Calculated properties

monoclinic Pd₈SbTe₂ in C2/m; PBEsol; average DOS within approximately ±0.4 eV of the Fermi level: 0.457 states/eV per atom
monoclinic Pt₄S₅Te₃ in Pm; HSE06; average DOS within approximately ±0.4 eV of the Fermi level: 0.124 states/eV per atom
Ba5O4 in I4/m; PBEsol; average volume per atom: 23.4 Å³/atom
(100) α-YSF surface in P4/nmm, 14.9 Å film; SG4; conduction band minimum below the vacuum level: 3.83 eV
Pt4NiCuAl9 in P1, neutral Al vacancy (site 5 of 9), 45-atom cell, from the pure elements; PBEsol; E_form: 2.55 eV
HfSe₃, free-standing 2D crystal; TM; calculated max. energy gap near EF: 0.718 eV; calculated gap between the highest occupied and lowest unoccupied levels: 0.718 eV
tetragonal Ba₂Au₃Sn₄Ge in P4̄m2, neutral tin on the gold site (5-fold site), 30-atom cell, from the pure elements; PBEsol; E_form: 0.80 eV
Ni2CuAl in I-4m2, Au substituting for Ni (site 1 of 2), 1 in 16; PBEsol; lattice constant a: 3.572 Å; cell length c: 7.204 Å; average nearest-neighbor distance at the 12-coordinate dopant site: 2.603 Å; relative change in volume per atom: 2.103 %
RbInP in C2/m, (010) surface, 6.2 Å film; HSE06; surface energy σ: 0.46 J m-2
cubic NbRhNi₄ in F4̄3m, rhodium-site iron, 1 in 4; r2SCAN; spin polarization near the Fermi level: -36.56 %; total magnetization of the cell: 9.315 Bohr magnetons; largest on-site spin moment: 3.240 Bohr magnetons
tetragonal Ti₃Ru in P4/mmm; PBEsol; calculated band gap Eg: 0.00 eV
hexagonal BaPt₄Al₆ in P6̄m2; r2SCAN; lattice constant a: 7.348 Å; cell length c: 4.129 Å
tetragonal Cr₄BC in I422; WC (remark: doubtful: it includes the strain energy of another functional's geometry); mixing enthalpy with respect to I4/mcm Cr₂B and I4/mcm Cr₂C: 1.598 meV per atom
monoclinic BaPt₃ in C2/m; PBEsol; average DOS within approximately ±0.4 eV of the Fermi level: 0.561 states/eV per atom
ilmenite-type MgGeO3 in R-3, Au substituting for Ge, 1 in 14; PBEsol; total magnetization of the cell: 1 Bohr magnetons; largest on-site spin moment: 0.355 Bohr magnetons
trigonal KRhTe₂ in P3̄m1; HISS; calculated max. energy gap near EF: 1.176 eV; calculated gap between the highest occupied and lowest unoccupied levels: 1.176 eV